We ran r2SCAN on triclinic CoIn₂Ir₃Ni in P1̄ (remark: the magnetic order is undecided) and found that its magnetic moment is 0.00 μ_B/atom. We ran r2SCAN+rVV10 on monoclinic CuNi₄Se₅ in P2₁/m (remark: the magnetic order is undecided) and found that its magnetic moment is 0.02 μ_B/atom. When trigonal O₂SeZn₃ in P3 is calculated with r2SCAN+rVV10, the magnetic moment is 0.00 μ_B/atom. We ran r2SCAN on WS2 in Pnma and found that its magnetic moment is 0.00 μ_B/atom. We ran r2SCAN on triclinic BeMoO₆Si in P1 and found that its magnetic moment is 0.00 μ_B/atom. We ran rev-vdW-DF2 on Mg3Sb2S in P-6m2 and found that its magnetic moment is 0.00 μ_B/atom. We ran r2SCAN+rVV10 on rhombohedral Ag₄PtSe₃ in R3̄ and found that its magnetic moment is 0.00 μ_B/atom. When monoclinic Hg₂O₂Rb in C2/m is calculated with r2SCAN, the magnetic moment is 0.00 μ_B/atom. We ran r2SCAN+rVV10 on Mg3WP4 in P-1 and found that its magnetic moment is 0.00 μ_B/atom. When hexagonal AuCuGe in P6₃/mmc is calculated with r2SCAN, the magnetic moment is 0.00 μ_B/atom. When monoclinic CrNiO₅V in C2/c is calculated with r2SCAN, the magnetic moment is 0.00 μ_B/atom. When triclinic O₂TeZn₃ in P1 is calculated with r2SCAN+rVV10, the magnetic moment is 0.00 μ_B/atom. We ran r2SCAN on Pd5AgTe in P4/mmm and found that its magnetic moment is 0.00 μ_B/atom. When monoclinic MoS₈V₄ in Cm is calculated with r2SCAN, the magnetic moment is 0.00 μ_B/atom. When orthorhombic HfLaO in Pmma is calculated with r2SCAN+rVV10, the magnetic moment is 0.00 μ_B/atom. We ran r2SCAN on type-I clathrate Ba₄Si₂₃ and found that its magnetic moment is 0.00 μ_B/atom. When triclinic Gd₂O₇V₂ in P1̄ is calculated with r2SCAN+U (remark: the magnetic order is undecided), the magnetic moment is 0.82 μ_B/atom. We ran r2SCAN on Ni7B in R-3 and found that its magnetic moment is 0.32 μ_B/atom. When trigonal Fe₄O₇Sr in P3̄1c is calculated with r2SCAN+U, the magnetic moment is 0.00 μ_B/atom. When hexagonal Nb₄S₁₆Ta₃Ti₂W in P6̄m2 is calculated with r2SCAN+rVV10 (remark: the magnetic order is undecided), the magnetic moment is 0.06 μ_B/atom. When rhombohedral Fe₆Zn in R3̄m is calculated with r2SCAN (remark: the magnetic order is undecided), the magnetic moment is 2.39 μ_B/atom. We ran r2SCAN on monoclinic AlInO in Pm and found that its magnetic moment is 0.00 μ_B/atom. When hexagonal Co₆PtRh in P6̄m2 is calculated with r2SCAN, the magnetic moment is 1.56 μ_B/atom. When monoclinic BaGa₄O₇ in Pm is calculated with r2SCAN, the magnetic moment is 0.00 μ_B/atom.